First-principles data

compound & symmetry & system & experiment & theory & remark & computed bandgap energy [eV] \\
\hline
MgSnTe2 & #166 & under 3 GPa pressure & - & DFT-LDA & - & 0.00 \\
GaAlN2 & P3m1 & - & - & HSE06@PBE & - & 3.93 \\
Sc2LaBO6 & #155 & - & - & HSE06 hybrid DFT & - & 4.99 \\
Mg3Pb3S2Se4 & #99 & - & - & HSE06 hybrid DFT & - & 1.55 \\
tungsten disulfide & #194 & under biaxial strain of +1% in the (0001) plane & unstrained WS2 (2H, P63/mmc): band gap 1.35 eV (bulk) & GW (G₀W₀@PBEsol) & - & 1.33 \\
GaAlIn2N4 & #8 & - & - & PW91 & - & 0.88 \\
BaZnPF & P4/nmm & - & - & GW (G₀W₀@PBEsol) & - & 1.19 \\
cubic perovskite barium stannate & - & - & band gap 2.99 eV (cubic perovskite, single crystal, 298 K, indirect, melt-grown, undoped, optical absorption) & HSE06@PBE & - & 2.50 \\
Al4P2AsSb & #25 & under 3 GPa pressure & - & DFT (PBEsol) & - & 0.35 \\
RbCl & Pm-3m & - & RbCl (NaCl structure, Fm-3m): band gap 8.35 eV & RPBE & - & 4.80 \\
LiBe2BO3F2 & R32 & - & - & GW (G₀W₀@PBE) & - & 9.29 \\
HfSSe & #156 & - & - & HSE06 hybrid DFT & doubtful: the step to a band edge, which was taken from another method's bands, may not hold here & 1.25 \\
Nb3Ta3Si2 & #155 & - & - & LAK & - & 0.00 \\
Zn3Mg3S4Se2 & #8 & lattice fixed to that of Mg3Cd3S4Se2 & - & GLLB-SC & - & 2.19 \\
zinc sulfide & #186 & under biaxial strain of +1.6% in the (0001) plane & unstrained ZnS (sphalerite, F-43m): band gap 3.54 eV (298 K) & DFT (PBEsol) & - & 1.92 \\
InLiCs2Cl6 & #166 & under biaxial strain of -0.8% in the (0001) plane & - & HSE06@PBE & - & 4.74 \\
Mg5S4Se & #139 & - & - & HSE06 hybrid DFT & - & 3.58 \\
SnSi3Ge4 & #38 & +2.4% [010] uniaxial strain & - & DFT (PBEsol) & - & 0.00 \\
FeCo & #8 & uniaxial [100] strain of +2.4%, laterally clamped & unstrained FeCo (phase not stated): band gap 0 eV (metallic, no gap) & DFT (PBEsol) & - & 0.00 \\
SnF2Br2 & #65 & under biaxial strain of -2.4% in the (010) plane & - & HSE06 hybrid DFT & - & 2.60 \\
SnZnPbSe4 & #82 & - & - & HSE06@PBE & - & 1.15 \\
AlGaIn2P4 & #1 & P1 configuration, 58% heteroatomic pairs & Al0.25Ga0.25In0.5P (alloy, F-43m): band gap 2.25 eV (disordered alloy, at direct-indirect crossover composition) & r2SCAN meta-GGA & - & 1.65 \\
ZnK4CSe & #160 & under biaxial strain of -3% in the (0001) plane & - & DFT-LDA & - & 0.00 \\
gallium nitride & - & - & band gap 3.4 eV (bulk) & GW (G₀W₀@PBE) & - & 2.54 \\